ωB97X-D3(BJ) run on gas-phase RhHCl2 + AlH3 ligand-exchange product complex before dissociation into RhH2Cl and AlH2Cl, spin triplet finished: Rh–Cl distance (bond broken in the reaction) = 3.66 Å, bond order (Mayer) of the Rh–Cl bond broken on going from reactants to products = 0.03, Al–H distance (bond broken in the reaction) = 1.88 Å, bond order (Mayer) of the Al–H bond broken on going from reactants to products = 0.28, Rh–H separation for the bond created by the reaction = 1.65 Å, MBO(Rh–H) for the bond formed during the reaction = 0.55
PBEsol on HSE06 geometries run on hafnon (hafnium orthosilicate), vacancy–Ti complex (VO–TiHf), charge +1, spin 1/2, about Cs symmetry, nucleus: Hf with 8 O at 2.11 to 2.27 Å, 3.62 Å from the atom with the most spin finished: local spin population from Voronoi analysis = 0.003 electrons
r2SCAN+rVV10 with PBEsol's Born charges and ε∞ run on perovskite BaTiO3 with 1 Ta for Ti and 1 N for O in 8 formula units, lowest arrangement found, stress-free, space group Cm, pseudocubic axes a ≤ b ≤ c, single domain at 0 K and fixed strain (remark: this method missed its lab check; the cell is polar, so this may be a frozen ferroelectric's response) finished: average static dielectric constant = 50.9, total (electronic + ionic) dielectric constant along a = 56.1, static relative permittivity along the b axis = 56.1, static εr along c = 40.3
r2SCAN+rVV10 run on fluorinated MgO(111) holding 13.1 bridging F and 8.7 adsorbed HF, both per nm², in-plane supercell area: 0.92 nm2 (remark: a rebuilt layer, which a real surface needn't reach; from a provisional projection) finished: mean ICOHP of the intact back bonds to F, O before the modification (lifted surface Mg bonded to 1 F of the added atoms) = -1.31 eV, mean ICOHP of the intact back bonds to F, O after the modification (lifted surface Mg bonded to 1 F of the added atoms) = -1.29 eV